Simulation summary

Compound; Symmetry; Method; Result
LaBiCu2O2S2; P4mm; r2SCAN meta-GGA; "shear modulus of elasticity 36.3 GPa; Young's modulus E 95.8 GPa; Poisson ratio (ν) 0.32; mass per unit volume 7.18 g/cm^3; hydrostatic bulk modulus 86.6 GPa; Ranganathan–Ostoja-Starzewski anisotropy index 0.56"
PtPS4; P-1; r2SCAN+rVV10; "average atomic basin volume of platinum from Bader analysis 23.8 Å3; average atomic basin volume of phosphorus from Bader analysis 10.6 Å3; average atomic basin volume of sulfur from Bader analysis 27.2 Å3"
Na4Ag; I41/a; r2SCAN meta-GGA; Ag-4d N(EF) per eV per Ag atom 0.011
KTlRhF6; P312; r2SCAN meta-GGA; "4d-projected electron count per Rh site in the occupied bands 6.8; occupied Rh 4d band centre relative to the VBM -2.74 eV; 2p-projected electron count per F site in the occupied bands 5.6; occupied F 2p band centre relative to the VBM -4.06 eV"
L12 CoNi3; Pm-3m; r2SCAN meta-GGA; "average atomic basin volume of cobalt from Bader analysis 10.4 Å3; average atomic basin volume of nickel from Bader analysis 10.7 Å3"
PbCr5Se8; C2/m; r2SCAN meta-GGA; "nearest-neighbour bond length d(Cr–Se) 2.48 angstrom; nearest-neighbour bond length d(Pb–Se) 3.06 angstrom"
Na3NiIn2O6; C2/m; r2SCAN+U; spacing between the uppermost valence band and the next one of like spin 0.51 eV
BiMnSn2Se5; Cmc21; r2SCAN+rVV10; "6s-projected electron count per Bi site in the occupied bands 1.9; bismuth 6s band centre (filled states only, Fermi level at zero) -10.42 eV; 6p-projected electron count per Bi site in the occupied bands 2.3; 3d-projected electron count per Mn site in the occupied bands 5.3; manganese 3d band centre (filled states only, Fermi level at zero) -3.03 eV; 5s-projected electron count per Sn site in the occupied bands 1.8"
Sr2BiAlTe5; Cmc21; r2SCAN+rVV10; "5p-projected electron count per Te site in the occupied bands 4.8; occupied Te 5p band centre relative to the VBM -1.81 eV"
NpZrS4; C2/m; r2SCAN+rVV10; maximum local spin magnetic moment μ_spin within a sphere 2.90 μB
TaCrGe; P-62m; r2SCAN meta-GGA; formation energy -0.21 eV per atom
ScMgRhIr; F-43m; r2SCAN meta-GGA; "3d-projected electron count per Sc site in the occupied bands 1.9; scandium 3d band centre (filled states only, Fermi level at zero) -2.48 eV; 4d-projected electron count per Rh site in the occupied bands 8.6; rhodium 4d band centre (filled states only, Fermi level at zero) -2.20 eV; 5d-projected electron count per Ir site in the occupied bands 8.4; iridium 5d band centre (filled states only, Fermi level at zero) -2.30 eV"
LaMg2Ga6; Immm; r2SCAN meta-GGA; "free-carrier plasma frequency 3.65 eV; r.m.s. Fermi speed 5.74 ×10⁵ m/s; ρ·λ 23.1 ×10⁻¹⁶ Ω m²; min. plasma freq. 3.27 eV; ωp,max 3.94 eV; ρ × λ (best axis) 21.2 ×10⁻¹⁶ Ω m²"
MnFe6Co5; Cmmm; r2SCAN meta-GGA; "(ρλ)_max (worst transport axis) 13.6 ×10⁻¹⁶ Ω m²; degree of spin polarization of the current 80 %"
Mg4Ni3Pd; R-3m; r2SCAN meta-GGA; "(ρλ)_max (worst transport axis) 11.6 ×10⁻¹⁶ Ω m²; degree of spin polarization of the current 46 %"
Na3Cr3TiSe8; R-3m; r2SCAN meta-GGA; "hull distance 10 meV/atom; E_coh 3.71 eV per atom; mass per unit volume 4.57 g/cm^3"